First-principles data

Within r2SCAN, orthorhombic Ce3CrN6 (Cmc21, No. 36) is found to have an average QTAIM charge of Ce of 2.12 e, an average QTAIM charge of Cr of 1.78 e and an average QTAIM charge of N of -1.36 e.
Within r²SCAN+rVV10, hexagonal BaAs (P-62m, No. 189) is found to have an average QTAIM charge of Ba of 1.30 e and an average QTAIM charge of As of -1.30 e.
orthorhombic ZrNb2Ru (Immm, No. 71) was studied in r2SCAN, where its average QTAIM charge of Zr equals 1.29 e, its average QTAIM charge of Nb equals 0.19 e and its average QTAIM charge of Ru equals -1.66 e.
Within r2SCAN, orthorhombic ZrIn2 (Pnma, No. 62) is found to have an average QTAIM charge of Zr of 1.07 e and an average QTAIM charge of In of -0.54 e.
Within r2SCAN, ZrPtZn2 (Cmcm) is found to have an average QTAIM charge of Zr of 1.67 e, an average QTAIM charge of Pt of -1.62 e and an average QTAIM charge of Zn of -0.02 e.
hexagonal Eu3WO6(BO3) (P63, No. 173) was studied in r2SCAN, where its average QTAIM charge of Eu equals 2.17 e, its average QTAIM charge of W equals 3.08 e, its average QTAIM charge of B equals 2.39 e and its average QTAIM charge of O equals -1.33 e.
Within r²SCAN+U, monoclinic Ba2AcPuO6 (P21/c, No. 14) is found to have an average QTAIM charge of Ba of 1.57 e, an average QTAIM charge of Ac of 2.23 e, an average QTAIM charge of Pu of 2.57 e and an average QTAIM charge of O of -1.32 e.
monoclinic AgVTe4 (C2/m, No. 12) was studied in r²SCAN+rVV10, where its average QTAIM charge of Ag equals 0.12 e, its average QTAIM charge of V equals 1.15 e and its average QTAIM charge of Te equals -0.32 e.
tetragonal DyRu2Ge2 (I4/mmm, No. 139) was studied in r2SCAN, where its average QTAIM charge of Dy equals 1.71 e, its average QTAIM charge of Ru equals -0.66 e and its average QTAIM charge of Ge equals -0.19 e.
Within r²SCAN+rVV10, monoclinic Tl2InP2S7 (C2/m, No. 12) is found to have an average QTAIM charge of Tl of 0.69 e, an average QTAIM charge of In of 1.44 e, an average QTAIM charge of P of 1.46 e and an average QTAIM charge of S of -0.82 e.
tetragonal YIrSn3 (I4mm, No. 107) was studied in r2SCAN, where its average QTAIM charge of Y equals 1.71 e, its average QTAIM charge of Ir equals -1.53 e and its average QTAIM charge of Sn equals -0.06 e.
Within r²SCAN+rVV10, monoclinic Cs2LaPuSe4 (P2/m, No. 10) is found to have an average QTAIM charge of Cs of 0.77 e, an average QTAIM charge of La of 1.85 e, an average QTAIM charge of Pu of 1.76 e and an average QTAIM charge of Se of -1.29 e.
cubic Y3Sb5O12 (I-43m, No. 217) was studied in r2SCAN, where its average QTAIM charge of Y equals 2.29 e, its average QTAIM charge of Sb equals 1.90 e and its average QTAIM charge of O equals -1.36 e.
Within r²SCAN+U, V5(PO4)2(P2O7)2 (P21/c) is found to have an average QTAIM charge of V of 1.96 e, an average QTAIM charge of P of 3.89 e and an average QTAIM charge of O of -1.51 e.
Within r²SCAN+rVV10, BiPCl (C2/m) is found to have an average QTAIM charge of Bi of 1.20 e, an average QTAIM charge of P of -0.51 e and an average QTAIM charge of Cl of -0.69 e.
Within r2SCAN, tetragonal Mg2MoRh3 (P4/mmm, No. 123) is found to have an average QTAIM charge of Mg of 1.58 e, an average QTAIM charge of Mo of 0.81 e and an average QTAIM charge of Rh of -1.32 e.